Calculated properties

formula, case, method, remark, result
the reaction CF2O* → CF2* + O* on Co(0001), -, harmonic transition-state theory on r2SCAN+rVV10//rev-vdW-DF2, the same calculation in rev-vdW-DF2 missed its lab check on barriers, "log₁₀ of the forward rate constant kf (s⁻¹) at 200 °C 7.6; log₁₀ of the forward rate constant kf (s⁻¹) at 300 °C 8.6; log₁₀ of the forward rate constant kf (s⁻¹) at 400 °C 9.3; log₁₀(k_−1/s⁻¹), reverse step, per site with θ = 1 for each reacting adsorbate, T = 300 °C 6.1; log10 γ at 300 °C, γ = reaction probability per gas-surface collision -3.2"
uncoated Cu₂O(111) substrate, "ordered monolayer of the carboxylic acid C7H6O2 (R-COOH → RCOO* + H*, R = phenyl, H* on a surface anion), grafting density 3.23 molecules/nm², 1 per simulation cell", optB88-vdW on rev-vdW-DF2 geometries, "not checked against measurements; a non-stoichiometric surface may be more stable; protons moved, so the layer isn't quite the equation's product; includes a rearrangement of the surface", "ΔE_rxn per molecule (vs uncoated surface + gas, negative if favourable) -1.98 eV"
ZrO₂ in the tetragonal P42/nmc phase with 18.8% silicon substitution on the cation sublattice, "fully relaxed, single Zr₂₆Si₆O₆₄ SQS", r2SCAN+rVV10, "the tetragonal cell is distorted, and is tetragonal only on average", density (ρ) 5.617 g/cm3; effective polar phonon frequency 299 1/cm
TiCl₄ adsorbed on GaN(10-10) with one NH₂ on each top Ga and one H on each top N, "adsorbed without dissociation, 1.01/nm²", HSE06-D3//r2SCAN+rVV10, not checked against measurements, E_ads (negative for stable adsorption) -2.11 eV